First-principles data

single Re atom on suspended graphene with one C vacancy and N substituted at all 3 rim sites
functional: RPBE on r²SCAN+rVV10 geometries
remark: the same calculation in r2SCAN+rVV10 missed its lab check
energy at the through-sheet saddle point with respect to an adatom on the defect-free sheet: -2.05 eV

one Re atom on suspended single-layer 1T-SnS₂ with a closest-spaced pair of V_S, one per face
functional: HSE06+rVV10 on r²SCAN+rVV10 geometries
remark: the same calculation in r2SCAN+rVV10 missed its lab check
energy of the most strongly bound site measured from the adatom state on the pristine sheet: -2.08 eV

single Re atom on freestanding 1H-MoS₂ monolayer with one S vacancy in the top S layer
functional: HSE06+rVV10 on r²SCAN+rVV10 geometries
remark: the same calculation in r2SCAN+rVV10 missed its lab check
energy at the through-sheet saddle point with respect to an adatom on the defect-free sheet: 0.09 eV

single Re atom on free-standing ML 1H-TaS₂ with one empty S column
functional: r²SCAN+rVV10 on rev-vdW-DF2 geometries
remark: this method missed its lab check; noisy, as this method makes the sheet falsely magnetic
energy of the most strongly bound site measured from the adatom state on the pristine sheet: -1.21 eV
energy at the through-sheet saddle point with respect to an adatom on the defect-free sheet: 1.25 eV

single Re atom on freestanding 1H-WS₂ monolayer with one S vacancy in the top S layer
functional: RPBE on r²SCAN+rVV10 geometries
remark: the same calculation in r2SCAN+rVV10 missed its lab check
energy of the most strongly bound site measured from the adatom state on the pristine sheet: -3.08 eV
energy at the through-sheet saddle point with respect to an adatom on the defect-free sheet: 0.95 eV

one Re atom on free-standing monolayer h-BN with a divacancy
functional: HSE06+rVV10 on r²SCAN+rVV10 geometries
remark: the same calculation in r2SCAN+rVV10 missed its lab check
energy of the most strongly bound site measured from the adatom state on the pristine sheet: -8.41 eV
energy at the through-sheet saddle point with respect to an adatom on the defect-free sheet: -7.66 eV